Simulation summary

Q: What does LDA give for ordered CrAl$_{0.5}$In$_{0.5}$Se$_{3}$ in Cm, #8?
A: The computed band gap is 0.40 eV.

Task: estimate the HSE06 result for the (10-10) surface of Mo2C in P-31m (9.0 Å film).
Answer: computed band gap 0.00 eV
Experiment gives bulk Mo2C (phase not stated) a band gap of 0 eV (a metal, no gap).